Computed values

| Crystal | Symmetry | System | Theory | Remark | Anisotropic ¹⁹³Ir hyperfine constant b (A∥ = a + 2b) [MHz] |
|---|---|---|---|---|---|
| bixbyite indium oxide | Ia3̄ | Ir_In, charge +3, spin 3/2, on the In site with 6 O at a mean 2.18 Å, about S6 symmetry, nucleus: Ir with 6 O at 1.93 Å, part of the defect and with the most spin | r2SCAN on HSE06 geometries | transition-metal guests' couplings missed their lab check; the orbital term is left out, and may be large; the isotropic part lacks core polarization; in a test radical the isotropic part was over 25% off the all-electron value | 0.16 |